{"compound": "β-manganese pyrovanadate", "space_group": "C2/m", "system": "neutral missing O atom (Va_O) (4-fold site), 33 atoms/cell", "method": "PBE+U", "cell spin magnetic moment [μB]": 32, "largest single-site spin moment (m_max) [μB]": 4.571}
{"compound": "Na2TeO", "space_group": "P31m", "system": "N substituting for O (next to 3 Na and 1 Te), 16.7% N", "method": "GGA-PBEsol", "remark": "doubtful: the moment doesn't fit the electron count, so bands are partly filled on this k-mesh", "cell spin magnetic moment [μB]": 1.11, "largest single-site spin moment (m_max) [μB]": 0.247}
{"compound": "poitevinite (H2CuSO5)", "system": "N substituting for O (NO) (site 2 of 5), 10% N-doped", "method": "PBE+U+D3(BJ)", "remark": "doubtful", "cell spin magnetic moment [μB]": 1, "largest single-site spin moment (m_max) [μB]": 0.745}
{"compound": "Ga3AlP4", "space_group": "P-4m2", "system": "Si substituting for P (SiP) (next to 4 Ga), 1 out of 16", "method": "BLYP", "remark": "doubtful", "cell spin magnetic moment [μB]": 0.257, "largest single-site spin moment (m_max) [μB]": 0.083}